DFT results

Within r2SCAN+rVV10, monoclinic SnGe3O8 (C2/m) (-0.5% uniaxial strain along [001]) is found to have a theoretical energy gap of 2.27 eV. rhombohedral Mn3SnN (R-3m) (at 12 GPa) was studied in PET-OMat-S (machine-learned potential) (remark: doubtful), where its volume per atom equals 11.0 Å3/atom. Within MACE-MPA-0 (machine-learned potential), rhombohedral EuMnO2 (R-3m) (-1% biaxial strain in the (0001) plane) (remark: not the ground state) is found to have a volume per atom of 13.9 Å3/atom. Within GFN1-xTB (tight binding), CaF2-type NiSi2 (+1% uniaxial strain along [111]) is found to have a strain energy of 0.014 meV/atom and a σ_uniaxial (tensile > 0) of 0.186 GPa.